rhombohedral ordered Sc0.75Al0.25N [R-3m], uniaxially strained by -1.6% along [0001]
functional: PET-MAD-S 1.6+D3(BJ) (machine-learned potential)
energy difference ΔE with respect to the unstrained lattice: 3.713 meV atom⁻¹
longitudinal stress in uniaxial tension (+) or compression (−): -7.243 GPa

trigonal TiO2 [P3_221], biaxial ε∥ = -0.8%, (0001) plane
functional: DFT-PBE
energy difference ΔE with respect to the unstrained lattice: 0.640 meV atom⁻¹
mean in-plane normal stress in the tension-positive convention: -0.538 GPa

Ti8CN3 [C222], +3.6% biaxial strain in the (001) plane
functional: GFN1-xTB (tight binding)
energy difference ΔE with respect to the unstrained lattice: 25.96 meV atom⁻¹
mean in-plane normal stress in the tension-positive convention: 8.950 GPa

tetragonal FePt2Ni9 [P4/mmm], +2% strain along the [001] axis, no transverse cell relaxation
functional: PET-OMat-S (machine-learned potential)
energy difference ΔE with respect to the unstrained lattice: 3.920 meV atom⁻¹
longitudinal stress in uniaxial tension (+) or compression (−): 5.252 GPa

rhombohedral BaTiO3 [R3m], biaxial ε∥ = +3%, (0001) plane
functional: rigid-ion Morse (force field)
remark: doubtful
energy difference ΔE with respect to the unstrained lattice: 25.15 meV atom⁻¹
mean in-plane normal stress in the tension-positive convention: 9.922 GPa

trigonal ordered CdS0.5Se0.5 [P3m1], +1.5% strain along the [11-20] axis, no transverse cell relaxation
functional: PET-MAD-S 1.6 (machine-learned potential)
energy difference ΔE with respect to the unstrained lattice: 1.385 meV atom⁻¹
longitudinal stress in uniaxial tension (+) or compression (−): 1.124 GPa

PbZnSe2, free-standing 2D crystal, biaxial strain ε∥ = +4.5%
functional: DFT (LDA)
energy difference ΔE with respect to the unstrained lattice: 35.04 meV atom⁻¹
average in-plane stress σ2D (+ tensile, − compressive): 3.370 N/m

Ga2Al2PAs3 [Cm], -1% uniaxial strain along [100]
functional: MACE-MPA-0 (machine-learned potential)
energy difference ΔE with respect to the unstrained lattice: 0.871 meV atom⁻¹
longitudinal stress in uniaxial tension (+) or compression (−): -1.219 GPa

tetragonal Bi2O2Se [I4/mmm], uniaxially strained by -0.75% along [001]
functional: DFT-PBE
energy difference ΔE with respect to the unstrained lattice: 0.424 meV atom⁻¹
longitudinal stress in uniaxial tension (+) or compression (−): -0.754 GPa

orthorhombic HfSn3O8 [C222], biaxial ε∥ = -0.75%, (001) plane
functional: SevenNet-0+D3(BJ) (machine-learned potential)
energy difference ΔE with respect to the unstrained lattice: 0.748 meV atom⁻¹
mean in-plane normal stress in the tension-positive convention: -1.146 GPa

orthorhombic Ga3AsSb2 [Imm2], +1% strain along the [010] axis, no transverse cell relaxation
functional: DFT-PBEsol
energy difference ΔE with respect to the unstrained lattice: 0.842 meV atom⁻¹
longitudinal stress in uniaxial tension (+) or compression (−): 1.050 GPa

CoNiCu [I4mm], +0.5% uniaxial strain along [110]
functional: PET-OMat-S (machine-learned potential)
energy difference ΔE with respect to the unstrained lattice: 0.112 meV atom⁻¹
longitudinal stress in uniaxial tension (+) or compression (−): 0.634 GPa